Calculated properties

crystal & symmetry & case & method & remark & principal ⁹¹Zr hyperfine value (smallest in size) [MHz] & principal ⁹¹Zr hyperfine value (middle in size) [MHz] & principal ⁹¹Zr hyperfine value (largest in size) [MHz] \\
\hline
monoclinic zirconia & - & gallium replacing zirconium (Ga(Zr)), charge +1, spin 1, about C1 symmetry, nucleus: Zr with 7 O at 2.06 to 2.27 Å, 3.72 Å from the atom with the most spin & HSE06 & a lower, rearranged state exists; the isotropic part is numerically unsure by about 3 MHz; the isotropic part lacks core polarization & 6.29 & 7.02 & 7.39 \\
ordered Hf0.5Zr0.5O2 & Pc & gallium–nitrogen complex (Ga(Hf)–N(O)), polar orthorhombic phase, Hf and Zr in alternate (001) planes, charge +1, spin 1/2, on the O site with 2 Hf and 1 Zr at a mean 2.11 Å, about C1 symmetry, nucleus: Zr with 7 O at 2.04 to 2.31 Å, 3.08 Å from the atom with the most spin & HSE06 & the isotropic part is numerically unsure by about 3 MHz; the isotropic part lacks core polarization & -15.7 & -15.9 & -24.0 \\